First-principles data

Q: What does ωB97X-D3(BJ) give for the transition state for the gas-phase addition reaction WOCl4 + SiH4 → WH(SiH3O)Cl4 (on the S = 0 spin surface)?
A: The imaginary frequency magnitude is 330 1/cm, the bond length d_W–Si of the additional bond between the two reacting species is 2.83 Å, the W-Si MBO (additional reactant–reactant bond) is 0.28 and the overall charge on the first reactant's atoms by Hirshfeld (stockholder) partitioning is -0.06 e.

Task: estimate the BEEF-vdW on rev-vdW-DF2 geometries result for an ordered monolayer of the silanetriol C18H40O3Si (O-H* + R-Si(OH)3 → O-Si(OH)2R* + H2O, R = octadecyl) on 4H-SiC(0001), with one OH on each top Si atom (surface density 3.49 molecules per nm², 2 in each cell) (remark: not checked against measurements; on the hexagonally stacked one of this polytype's two terraces; the silanes aren't cross-linked; a proton has passed between the heads, so the equation gives their average form).
Answer: energy of reaction per attached molecule starting from the unfunctionalised substrate and the gas (negative if downhill) -1.07 eV

Task: estimate the RPBE//r²SCAN+rVV10 result for the etch step (*Ge)2(*SiH)GeH + H2O2(g) → (*Ge)(*SiH)GeH(OH) + *Ge(OH) (H2O2 breaking the Ge-Ge back bond) on Si0.5Ge0.5(100)-(2×1) slab with every dimer atom bonded to a single H (1.22 nm² supercell) (remark: not checked against measurements; one random arrangement of the alloy; other bonds change too).
Answer: energy change from the separated reactants to the product -2.03 eV

Q: What does r2SCAN give for a Zn atom (neighbours O at 1.97, 2.02, 2.03 and 2.21 Å; H at 1.75 Å; nearest metal Zn at 2.85 Å; 1.75 Å from the defect) at interstitial H (charge -1; as H on metal; nearest metals Zn at 1.8 Å, In at 1.8 Å, In at 2.6 Å, In at 3.2 Å and Ga at 3.3 Å) in amorphous InGaZnO4 (remark: not checked against measurements; a learned potential made the glass; usually not the lowest form at this charge; includes a lasting rearrangement of the glass; without the cell's charged background, about 0.2 eV higher per unit of positive charge; with the core hole its sign may differ)?
A: The Zn 1s BE shift (initial state only) vs. mean Zn BE of the defect-free film is 0.20 eV and the Zn 1s binding energy shift without final-state effects, relative to the same atom in the absence of the defect is 0.18 eV.

Q: What does RPBE on rescaled r²SCAN geometries give for a free-standing 0.73 nm thick (100) film of PtAl in P213 (6 atomic layers, both faces Al/Pt-terminated and cut 0.92 Å above the next Al/Pt layer, 300 K, current along the more conductive in-plane <100> axis) (remark: not checked against measurements)?
A: The ballistic electrical conductance per unit transverse length is 4.68 G₀/nm, the ballistic conductance normalised to cross-sectional area is 0.489 ×10¹⁵ S/m², the ballistic conductance per area normalized to the bulk value is 2.11 and the conductivity ratio σ/σ_bulk assuming equal, constant relaxation times is 1.89.

Task: estimate the optB88-vdW//rev-vdW-DF2 result for CH3Br adsorbed on Mo(321) (remark: the same calculation in rev-vdW-DF2 missed its lab check on binding energies).
Answer: adsorption free energy in the harmonic approximation at 200 °C and 10 Pa 0.04 eV, adsorption free energy in the harmonic approximation at 300 °C and 10 Pa 0.26 eV and adsorption free energy in the harmonic approximation at 400 °C and 10 Pa 0.47 eV

Q: What does r²SCAN+rVV10 give for hexafluoroacetylacetone (enol) adsorbed on bare Co(0001) (molecular adsorption, coverage 0.68 nm⁻²) (remark: this method missed its lab check)?
A: The adsorption energy (negative if bound) is -1.90 eV.

Q: What does LAK + Landauer transport give for the N-terminated rock-salt TaN(111) / bcc Mo(110) junction (lower crystal first, 5:6 ratio of surface cells, max. strain 0.7%, 19° between close-packed directions of adjacent crystals) (remark: the same calculation in r2SCAN missed its lab check on sharp joins of pure metals; an idealized interface)?
A: The RA is 1.91 fΩ m², the average reflected fraction of electrons incident from the lower TaN crystal is 77.5 %, the 1 − T̄ for electrons incident from the upper Mo (T̄ = mean transmission probability) is 66.2 % and the area-normalized Landauer conductance is 0.3772 ×10¹⁵ S/m².

Q: What does harmonic transition-state theory on rev-vdW-DF2 give for CH3CHCH(ads) → CH2CHCH(ads) + H(ads) on Si-terminated NiSi2(111) (remark: this method missed its lab check on barriers)?
A: The log10 k_fwd (s⁻¹) at 200 °C is 1.7, the log10 k_fwd (s⁻¹) at 300 °C is 3.5, the log10 k_fwd (s⁻¹) at 400 °C is 4.7 and the log10 k_b (s⁻¹ per site, unit coverages) at 300 °C is 4.6.

Task: estimate the scalar-relativistic r²SCAN result for the Cd–La pair (neutral atoms, isolated) (lowest electronic state found, unrestricted calculation).
Answer: number of spin-up minus spin-down electrons with the atoms 0.9 Å apart 3, number of spin-up minus spin-down electrons with the atoms 1.1 Å apart 1, number of spin-up minus spin-down electrons with the atoms 1.2 Å apart 1, number of spin-up minus spin-down electrons with the atoms 1.3 Å apart 1, number of spin-up minus spin-down electrons with the atoms 1.4 Å apart 1 and number of spin-up minus spin-down electrons with the atoms 1.5 Å apart 3

Task: estimate the scalar-relativistic r²SCAN result for the Mn–Pb pair (neutral atoms, isolated) (energetically most favorable electronic state identified).
Answer: HOMO energy at 0.35 Å -2.32 eV, HOMO energy at 0.4 Å -2.78 eV, HOMO energy at 0.45 Å -3.57 eV, HOMO energy at 0.5 Å -4.98 eV, HOMO energy at 0.6 Å -4.75 eV and HOMO energy at 0.7 Å -4.38 eV

Q: What does HSE06 (relaxed in HSE06) give for a substitutional fluorine impurity (F_O) in amorphous In-Ga-Zn-O of composition In:Ga:Zn = 4:1:1 (O site with In nearest neighbors at 2.12, 2.15, 2.17 and 2.20 Å before doping, E_C − E_F = 0, energies referred to ½F2 and ½O2) (remark: a learned potential made the glass; not checked against measurements; one site in one model)?
A: The E_f (q = +1) is -0.93 eV.

Q: What does detailed balance with unit sticking on rev-vdW-DF2 give for Ti(N(CH3)2)2Cl2 adsorbed on Al-terminated γ-TiAl(110) (remark: this method missed its lab check on binding energies)?
A: The base-10 logarithm of the desorption rate constant in s⁻¹ at 200 °C is -2.0, the base-10 logarithm of the desorption rate constant in s⁻¹ at 300 °C is 2.1 and the base-10 logarithm of the desorption rate constant in s⁻¹ at 400 °C is 5.0.

Q: What does r²SCAN+rVV10 give for the reaction [C5H4N]* + Mo(PhEt)2 → [C5H4N]Mo(PhEt)* + PhEt (Mo(PhEt)2 = bis(ethylbenzene)molybdenum) at a full inhibitor layer of pyridine (bound by pyridine → C5H4N* + ½ H2; 4.7 per nm²), less one molecule per cell, on bare tungsten(110) (surface cell area 1.48 nm²) (remark: not checked against measurements; from a constrained structure, not a true saddle; the top may be a constrained point on the way into the layer)?
A: The activation energy E_a referenced to the adsorbed state is 2.64 eV.

Task: estimate the HSE06 on r²SCAN geometries result for a recoiling Si atom in Si in Fd-3m (bonded to 4 Si, 144-atom cell at 0 K, kicked about 3° off [111], 3° from pointing at a bonded neighbour, on a line that passes 0.1 Å from the Si atom 2.4 Å ahead, one trajectory after a recoil of 13.1 eV) (remark: not checked against measurements).
Answer: trajectory maximum of E_pot − E_pot(perfect crystal) 11.10 eV

Task: estimate the r2SCAN result for monoclinic (P21/c) HfO2 with Al on 3.12% of cation sites and F on 1.56% of anion sites (fully relaxed Hf31AlO63F supercell, one special quasi-random structure) (remark: not checked against measurements).
Answer: one third of the trace of the optical dielectric tensor 4.48

Task: estimate the r2SCAN result for a Ga atom (bonded to 5 O; to 6 O without the defect; 2.30 Å from the defect) at an O vacancy (charge 0; the missing O was bonded to 3 Ga; nearest metals Ga at 1.4 Å, Ga at 1.5 Å, Ga at 2.3 Å, Ga at 2.7 Å and Ga at 3.4 Å) in amorphous In-Ga-O with In:Ga = 1:5 (remark: such values missed their lab check; a learned potential made the glass; includes a lasting rearrangement of the glass).
Answer: ⁷¹Ga NMR quadrupolar coupling parameter C_Q -18.2 MHz and EFG asymmetry parameter η 0.71

Task: estimate the ωB97M-V//PBE0-D3(BJ) result for the gas-phase reaction Hf(NMe2)3(NEt2) → HfH(NMe2)3 + EtN=CHMe (remark: not checked against measurements).
Answer: reaction enthalpy ΔH_r at T = 298 K 170.2 kJ mol⁻¹, ΔG (298 K, 1 bar) 115 kJ mol⁻¹, ΔG (500 K, 1 bar) 74 kJ mol⁻¹ and ΔG (700 K, 1 bar) 34 kJ mol⁻¹

Task: estimate the HSE06-D3(BJ)//r²SCAN+rVV10 result for the reaction O-H* + Si2Cl6 → O-Si(SiCl3)Cl2* + HCl (first ligand exchange; SiCl3 = trichlorosilyl) on hydroxylated m-HfO2(001) with 7.6 bridging OH groups per nm² (1.06 nm² supercell) (remark: r2SCAN+rVV10 missed its lab check on barriers; a higher saddle may lie on the way; a lower path may exist).
Answer: E_a (relative to the adsorbed state) 1.95 eV, transition state energy with respect to the isolated reactants -0.51 eV, reverse barrier from an intermediate 1.81 eV and energetic span of the reaction path, desorption included (largest rise from any state to a later one) 1.95 eV

Task: estimate the HSE06 result for interstitial F in a stack of amorphous HfO2 and amorphous SiO2 between TiN(001) electrodes with 1.7 more O per nm² (1.8 Å from the electrode's outer plane at interface 1 (with the amorphous HfO2), 8.6×10¹³ per cm²) (remark: one site in one model).
Answer: defect-induced gain in Bader electrons of the electrode -0.58 and Bader charge on F -0.80 e

Q: What does r²SCAN-D4//ωB97X-D3(BJ) give for the electron-induced heterolytic cleavage BFI → BI⁺ + F⁻ in the gas phase (remark: not checked against measurements)?
A: The 0 K thermochemical limit for the reaction is 11.60 eV.

Q: What does ωB97M-V//ωB97X-D3(BJ) give for the gas-phase dissociation ZrCpF3⁺ → ZrF3 + Cp⁺ (remark: not checked against measurements)?
A: The 0 K dissociation energy is 3.27 eV.

Q: What does r2SCAN give for crystalline germanium (Fd-3m) with 6.8×10²⁰ cm⁻³ of silicon impurities occupying 1.56% of the lattice sites (periodically repeated neutral dopants, lattice constants fixed at the undoped r2SCAN values, no SOC, L-point conduction band edge) (remark: not checked against measurements)?
A: The M_rms·V_cell for dopant scattering of electrons (q = 0.96 Å⁻¹, states 0.02 eV from E_c) is 17 eV Å³.

Q: What does ωB97M-V//ωB97X-D3(BJ) give for the gas-phase dissociative electron attachment e⁻ + TiCl3(OMe) → TiCl3⁻ + OCH3 (remark: not checked against measurements; unsure, as CCSD(T) disagrees)?
A: The 0 K thermochemical limit for the reaction is 1.63 eV.

Q: What does optB88-vdW//rev-vdW-DF2 give for CHNH2* → CNH2* + H* on the Sc/Si-terminated ScSi(010) surface (lattice constants c < a < b) (remark: not checked against measurements; the program warned about an electronic state)?
A: The reaction energy for separately adsorbed reactants and products is -0.08 eV.

Task: estimate the r²SCAN-D4//ωB97X-D3(BJ) result for the gas-phase dissociative electron attachment e⁻ + SnMe2Br2 → SnMeBr2 + CH3⁻ (remark: not checked against measurements).
Answer: 0 K thermochemical limit for the reaction 2.67 eV

Q: What does B2GP-PLYP-D3(BJ)//ωB97X-D3(BJ) give for Cl⁻ production by DEA to gas-phase GeCl4(NH3) with GeCl3(NH3) as the neutral fragment (remark: not checked against measurements)?
A: The 0 K thermochemical limit for the reaction is -0.14 eV.

Task: estimate the r²SCAN ΔSCF on r²SCAN+rVV10 geometries result for a Ga atom (in C2H6GaO; bonded to O and C, and to 2 O of the surface) of the adsorbed product of the step O-GaEt2* + H2O → O-GaEt(OH)* + C2H6 (earlier: GaEt3 binds at O-H and loses Et as C2H6) on hydroxylated wurtzite ZnO(0001) (5.6 bridging OH/nm²) (adsorbate coverage of 0.92 per nm²) (remark: its lab check passed, but had no case like this; the slab has an unscreened polarization field; the slab's own field lowers the top's lines by roughly 0.2 eV against the substrate's; its calibration, in a metal, may not carry over; the product may have lower forms).
Answer: binding energy E_b of the gallium 2p3/2 level with respect to the vacuum level of the surface without adsorbates (calibrated to one measured line) 1120.18 eV

Q: What does RPBE//r²SCAN+rVV10 give for the removal of one surface atom as AsCl3(g) on Cl/GaAs(110) with 11.8 Cl atoms nm⁻² adsorbed on the originally clean surface (1.35 nm² supercell) (remark: not checked against measurements; a rebuilt layer, which a real surface needn't reach; an upper bound)?
A: The minimum removal energy over the sites sampled, any ligands coming from the surface is 0.30 eV.

Q: What does PBE0-D3(BJ) give for the gas-phase reaction WOF4 + SiH4 → W(O)HF3 + SiH3F?
A: The imaginary frequency of the transition state (absolute value) is 295 1/cm, the length of the Si-H bond being cleaved at the first-order saddle point is 1.692 Å, the length of the W-F bond being cleaved at the first-order saddle point is 2.071 Å, the r‡(W···H), forming is 1.919 Å and the r‡(F···Si), forming is 1.862 Å.

Q: What does r²SCAN on HSE06 geometries give for interstitial Al in alpha-Al2O3 in R-3c (charge 0, spin 1/2, about C3 symmetry, nucleus: O with 3 Al at 1.75 to 1.80 Å, 2.94 Å from the atom with the most spin, mean of 3 alike) (remark: the state is in doubt; in a test radical the isotropic part was over 25% off the all-electron value)?
A: The ¹⁷O hyperfine coupling (A_xx + A_yy + A_zz)/3 is -44.3 MHz and the b(¹⁷O) in A∥ = a + 2b is -7.20 MHz.

Task: estimate the LDA result for a (111)-stacked superlattice of perovskite-structured SrTiO3 and LaScO3 (P1 phase, stress-free 2/2 cation-layer sequence, a ≤ b ≤ c along the pseudocubic axes) (remark: the same calculation in r2SCAN+rVV10 missed its lab check; the cell is polar, so this may be a frozen ferroelectric's response; omits the quantum motion that keeps real SrTiO3 non-polar).
Answer: soft-mode frequency along the a axis 152 1/cm, soft phonon frequency for polarization along b 158 1/cm, ω_soft (E ∥ c) 158 1/cm, fraction of the a-axis ionic permittivity due to the soft mode 0.14, soft-mode share of the b-axis lattice permittivity 0.15 and soft-mode fraction of the ionic dielectric constant along c 0.16